First-principles data

## InGa5BAs7 [R3m], +1.5% uniaxial strain along [0001]
GGA-PBEsol results
wavenumber of the lowest-lying optical phonon at the Brillouin zone centre (negative if imaginary): 32.45 cm-1